Simulation summary

Compound; Case; Functional; Remark; Result
a Si dangling bond (backed by three O) near the interface of SiO2 on Si(001) (model 3); 3.6 Å into the amorphous SiO2 from interface 2, total charge 0, reaction: Si• + HF → Si-F + H; HISS; "one path at one site in one model; the released atom ends up bonded, not free; more than one step, with one saddle converged; not checked against measurements"; barrier for the forward reaction 1.21 eV
ordinary oxygen site in the vicinity of the interface of amorphous SiO₂ on amorphous InGaZnO₄, model #2; 0.5 Å into the amorphous InGaZnO4 from interface 2, total charge +1, reaction: O-H → H on another O, sought towards the channel's middle; r²SCAN; "one path at one site in one model; not checked against measurements"; "barrier for the forward reaction 0.08 eV; reverse barrier 0.15 eV; ΔE_rxn -0.07 eV"
SiO2 on Si0.75Ge0.25(001) strained to Si; Si dangling bond (backed by two Si and one Ge, a model of the Pb1 centre) near the interface, 1.0 Å into the Si0.75Ge0.25 from interface 1, total charge 0, reaction: Si• + H2O → Si-OH + H; RPBE; "one path at one site in one model; the released atom ends up bonded, not free; an end point may not be fully relaxed; not checked against measurements"; "barrier for the forward reaction 1.97 eV; reverse barrier 1.74 eV; ΔE_rxn 0.23 eV"
near-interface Si dangling bond with two C and one N back-bonds at nitrided SiO₂ on 4H-SiC(11-20); 0.6 Å into the 4H-SiC from interface 2, total charge 0, reaction: Si• + HF → Si-F + H; LC-ωPBE; "one path at one site in one model; not checked against measurements"; "barrier for the forward reaction 0.76 eV; reverse barrier 1.77 eV; ΔE_rxn -1.01 eV"